- a-In–Ga–Zn–O with cation ratio In:Ga:Zn = 2:1:1, O atom (bonded to 3 In and 1 Ga at 1.83 to 2.58 Å), defect-free, quenched sample 5: LAK on r²SCAN geometries (remark: such values missed their lab check; a learned potential made the glass) quadrupole coupling C_Q of ¹⁷O 3.43 MHz
- methylated amorphous SiO2 with 2.8 × 10¹⁴ Si-CH3/cm² and 1.4 × 10¹⁴ OH/cm² (SiOCH model), Co(CO)3(NO) adsorbed, 1.45 nm² cell, gas at 10 Pa: transition-state theory on ωB97M-V//r²SCAN+rVV10 (remark: not checked against measurements; its electronic state is in doubt; one patch of a glass that a learned potential made; the slab may have a lower form) log10 of the equilibrium fractional coverage by the intact molecule, ignoring reactions (250 °C) -8.5